First-principles data

## gas-phase reaction ZrCl4(C2H4) → ZrCl4 + C2H4
r²SCAN-D4//PBE0-D3(BJ) results
remark: not checked against measurements
bond dissociation enthalpy, ΔH_298: 18.1 kJ/mol

## pristine ruthenium (0001) substrate, Si atom (bonded to N and 3 C) of intact adsorbed SiMe3(NMe2), adsorbed at an areal density of 0.99/nm²
r²SCAN ΔSCF on r²SCAN+rVV10 geometries results
remark: not checked against measurements
initial-state part of the Si 2p3/2 shift (relative to Si bonded to N and 3 C in gaseous SiMe3(NMe2), after adding the adsorbate-free surface's work function): 2.18 eV

## amorphous InGaZnO_x (In/Ga/Zn molar ratio 2/2/1), Zn atom (with a share of the trapped electrons; neighbours O at 1.95, 2.05 and 2.42 Å; nearest metal In at 2.73 Å; 3.73 Å from the defect) at interstitial H (charge -1; as a hydroxyl; nearest metals Ga at 2.3 Å, Ga at 2.8 Å, In at 2.9 Å, Zn at 2.9 Å and In at 3.3 Å)
HSE06 ΔSCF on r²SCAN geometries results
remark: not checked against measurements; a learned potential made the glass; metals trap two of the electrons, and in HSE06 such forms are almost never as stable as charge +1; includes a lasting rearrangement of the glass; without the cell's charged background, about 0.2 eV higher per unit of positive charge
Zn 2p chemical shift in binding energy, referenced to the average of all Zn sites in the defect-free film: -0.30 eV

## amorphous InGaZnO_x (In/Ga/Zn molar ratio 4/1/1), Ga atom (bonded to 4 O; to 5 O without the defect; 2.85 Å from the defect) at an O vacancy (charge 0; the missing O was bonded to 2 In and 1 Ga; nearest metals In at 1.6 Å, In at 1.8 Å, Ga at 2.8 Å, In at 3.2 Å and In at 3.9 Å)
LAK on r²SCAN geometries results
remark: such values missed their lab check; a learned potential made the glass; includes a lasting rearrangement of the glass
C_Q (e²qQ/h) of ⁷¹Ga: 26.2 MHz

## rock-salt GaN co-doped with 25 at.% Zn and 25 at.% Ti (cation basis), relaxed lattice parameters and positions (zero stress), one Ga24Zn12Ti12N48 SQS, no configurational averaging
r²SCAN+rVV10 results
effective coordination number of N: 5.7
d_mean(N), bond length: 2.111 Å

## gaseous YCl(OEt), name: chloro(ethoxo)yttrium
ωB97M-V//ωB97X-D3(BJ) results
remark: not checked against measurements
adiabatic EA: 1.11 eV

## formation of P(O)(OH)2(ONb(O)(OH)2) and Nb(O)(OH)3 from H3PO4 and Nb(O)(OH)2(ONb(O)(OH)2) in water, undissociated solutes at 1 mol L⁻¹ in pure water, no explicit solvent molecules
LC-ωPBE-D3(BJ)/SMD//B3LYP-D4 results
remark: checked against only a few measurements
ΔG_rxn at 25 °C: -1.6 kJ/mol

## gaseous CrH, name: chromium monohydride
ωB97M-V without VV10//ωB97X-D3(BJ) results
remark: not checked against measurements
mean static electronic polarizability ⟨α⟩: 8.81 Å3